Calculated properties

According to GFN1-xTB (tight binding), 4H-Ge (under an applied pressure of 8 GPa) has a H − H_diamond of 5.440 meV per atom.